Computed values

Compound & Symmetry & System & Theory & Result \\
\hline
Co4PdNi & Cm & - & MACE-MPA-0 (machine-learned potential) & shear modulus (Hill average) 97.35 GPa; Young's modulus (Hill average) 249.8 GPa; Poisson's ratio (Hill average) 0.283; longitudinal speed of sound in a polycrystal 5.855 km/s; transverse speed of sound in a polycrystal 3.222 km/s; elastic Debye temperature 469.2 K \\
orthorhombic C$_{5}$H$_{3}$At$_{2}$N & Fmm2 & same cell size and shape as C$_{5}$H$_{3}$I$_{2}$N & rVV10 & shear modulus (Hill average) 6.69 GPa; Young's modulus (Hill average) 18.07 GPa; Poisson's ratio (Hill average) 0.350 \\
rhombohedral Au3 Cs1 Na2 Sb2 & R$\bar{3}$m & - & WC & shear modulus (Hill average) 13.90 GPa; Young's modulus (Hill average) 35.52 GPa; elastic constant C11 45.24 GPa; elastic constant C12 23.32 GPa; elastic constant C13 19.31 GPa \\
tetragonal ordered Hf$_{0.5}$Ti$_{0.5}$PdGe$_{2}$ & P4mm & - & MACE-MPA-0 (machine-learned potential) & shear modulus (Hill average) 58.28 GPa; Young's modulus (Hill average) 151.4 GPa; elastic constant C11 187.4 GPa; elastic constant C12 117.8 GPa; elastic constant C13 91.86 GPa; elastic constant C33 160.4 GPa \\
tetragonal ordered Zr$_{0.5}$Ti$_{0.5}$FeIrSi & P$\bar{4}$m2 & - & PET-OMat-S (machine-learned potential) & shear modulus (Hill average) 69.46 GPa; Young's modulus (Hill average) 189.0 GPa; elastic constant C11 280.0 GPa; elastic constant C12 199.7 GPa; elastic constant C13 191.8 GPa; elastic constant C33 309.3 GPa \\
trigonal Br1 H1 I1 Lu1 & P$\bar{3}$m1 & - & optB88-vdW & shear modulus (Hill average) 20.45 GPa; Young's modulus (Hill average) 51.33 GPa; elastic constant C11 99.25 GPa; elastic constant C12 26.50 GPa; elastic constant C13 11.82 GPa \\
hexagonal Al2 Ir3 Ta1 & P6$_{3}$/mmc & - & PET-OMAD-S (machine-learned potential) & shear modulus (Hill average) 104.7 GPa; Young's modulus (Hill average) 274.1 GPa; elastic constant C11 408.0 GPa; elastic constant C12 186.9 GPa; elastic constant C13 155.1 GPa; elastic constant C33 357.0 GPa \\
TiNbCo6 & Fm-3m & - & PET-OMat-S (machine-learned potential) & shear modulus (Hill average) 103.2 GPa; Young's modulus (Hill average) 264.1 GPa; elastic constant C11 277.8 GPa; elastic constant C12 161.7 GPa; elastic constant C44 151.5 GPa; Poisson's ratio (Hill average) 0.280 \\